Computed values

Within r2SCAN+rVV10 with HSE06 band edges, a H interstitial defect (Hᵢ) in monoclinic Ba₂TiS₄ (P2₁/m, No. 11) is found to have a transition level above valence band (+1/-1) of 2.08 eV and a transition level below conduction band (+1/-1) of 1.22 eV.
Ca on the Ga site (Ca_{Ga}) in orthorhombic Ca₅Ga₆O₁₄ (Cmc2₁, No. 36) (crystallographic site 8b, atomic coordinates (0.24, 0.1, 0.27)) was studied in r2SCAN with HSE06 band edges (remark: further charges may be stable), where its transition level above valence band (0/-1) equals 1.55 eV and its transition level below conduction band (0/-1) equals 3.35 eV.
A N vacancy (V_{N}) in monoclinic Sr₂NbN₃ (C2/c, No. 15) (Wyckoff site 8f, x = 0.17, y = 0.34, z = 0.37) was studied in DD-RSH-CAM (remark: further charges may be stable), where its transition level above valence band (0/-1) equals 3.39 eV and its transition level below conduction band (0/-1) equals 0.49 eV.
A W vacancy (V_{W}) in rhombohedral Ba₃W₂O₉ (R3̄c, No. 167) was studied in r2SCAN with HSE06 band edges (remark: further charges may be stable), where its transition level above valence band (-2/-3) equals 3.23 eV, its transition level below conduction band (-2/-3) equals 1.78 eV, its transition level above valence band (-3/-4) equals 3.50 eV, its transition level below conduction band (-3/-4) equals 1.51 eV, its transition level above valence band (-4/-6) equals 3.57 eV and its transition level below conduction band (-4/-6) equals 1.44 eV.
Within HSE06 hybrid DFT, N on O's site in K2ZrSi3O9 (P63/m) (site 6h at 0.48 0.39 0.25) (remark: further charges may be stable) is found to have a transition level above valence band (0/-1) of 2.71 eV and a transition level below conduction band (0/-1) of 3.97 eV.
Within r2SCAN with HSE06 band edges, a N-for-Ge substitution (N_{Ge}) in half-Heusler TiPtGe is found to have a transition level above valence band (+1/0) of 0.32 eV, a transition level below conduction band (+1/0) of 1.31 eV, a transition level above valence band (0/-1) of 0.63 eV, a transition level below conduction band (0/-1) of 1.00 eV, a transition level above valence band (-1/-2) of 0.75 eV and a transition level below conduction band (-1/-2) of 0.88 eV.
Within HSE06 hybrid DFT, a S-for-O substitution (S_{O}) in quartz (SiO₂) (P3₂21, No. 154) (remark: at or just beyond a band edge in HSE06) is found to have a transition level above valence band (0/-1) of 8.10 eV and a transition level below conduction band (0/-1) of -0.31 eV.
A N-for-O substitution (N_{O}) in tetragonal LaYZn₂As₂O₂ (P4mm, No. 99) was studied in r2SCAN with HSE06 band edges, where its transition level above valence band (0/-1) equals 0.01 eV and its transition level below conduction band (0/-1) equals 1.56 eV.
Cr on Si's site in zinc-blende GeSi (F-43m) was studied in r2SCAN with HSE06 band edges (remark: further charges may be stable), where its transition level above valence band (0/-1) equals 0.69 eV and its transition level below conduction band (0/-1) equals 0.41 eV.
Within HSE06 hybrid DFT, N on O's site in Sb2(SO4)3 (P21/c) (site 4e at 0.16 0.56 0.4) (remark: further charges may be stable) is found to have a transition level above valence band (+1/-1) of 1.25 eV and a transition level below conduction band (+1/-1) of 4.33 eV.
Within HSE06 hybrid DFT, a Mg-for-Cu substitution (Mg_{Cu}) in 2H-CuAlO₂ is found to have a transition level above valence band (+1/0) of 2.52 eV, a transition level below conduction band (+1/0) of 0.97 eV, a transition level above valence band (0/-1) of 3.24 eV and a transition level below conduction band (0/-1) of 0.25 eV.
An O vacancy (V_{O}) in rhombohedral Ba₃Lu₄O₉ (R32, No. 155) was studied in DD-RSH-CAM (remark: further charges may be stable; The perfect crystal gains by a distortion that a defect or a carrier set off in another calculation, so it is probably unstable at 0 K, and these numbers are for the undistorted form; From another starting structure this defect rearranged the whole cell, so a lower form exists, its energies are upper limits, and its levels may be wrong), where its transition level above valence band (+2/+1) equals 3.80 eV, its transition level below conduction band (+2/+1) equals 2.18 eV, its transition level above valence band (+1/0) equals 4.82 eV and its transition level below conduction band (+1/0) equals 1.16 eV.
Within r2SCAN with HSE06 band edges, a Si vacancy (V_{Si}) in olivine-type Ca₂SiS₄ (remark: further charges may be stable) is found to have a transition level above valence band (-3/-4) of 3.01 eV and a transition level below conduction band (-3/-4) of 1.24 eV.
An O vacancy (V_{O}) in orthorhombic Sr₂Ta₂O₇ (Cmcm, No. 63) (Wyckoff site 8f, x = 0, y = 0.21, z = 0.01) was studied in r2SCAN with HSE06 band edges (remark: further charges may be stable; The perfect crystal gains by a distortion that a defect or a carrier set off in another calculation, so it is probably unstable at 0 K, and these numbers are for the undistorted form), where its transition level above valence band (+2/+1) equals 3.82 eV and its transition level below conduction band (+2/+1) equals 0.61 eV.
An As-for-S substitution (As_{S}) in tetragonal YPS₄ (I4₁/acd, No. 142) (at (x, y, z) = (0.09, 0.11, 0.0), Wyckoff 32g) was studied in HSE06 hybrid DFT, where its transition level above valence band (+3/+1) equals 0.22 eV, its transition level below conduction band (+3/+1) equals 2.99 eV, its transition level above valence band (+1/-1) equals 1.72 eV and its transition level below conduction band (+1/-1) equals 1.49 eV.
A Se-for-Sb substitution (Se_{Sb}) in half-Heusler DyPtSb was studied in r2SCAN with HSE06 band edges (remark: 4f levels left out), where its transition level above valence band (+1/0) equals 0.77 eV and its transition level below conduction band (+1/0) equals 0.00 eV.